Calculated properties

formula	symmetry	method	density [g/cm³]	mean distance to the nearest neighbour [Å]	lattice constant a [Å]	lattice constant b [Å]	lattice constant c [Å]	mean distance from V to its 4 nearest neighbours [Å]
In2VAsO8	Amm2, No. 38	r2SCAN meta-GGA	4.992	1.769	6.766	5.674	8.379	1.716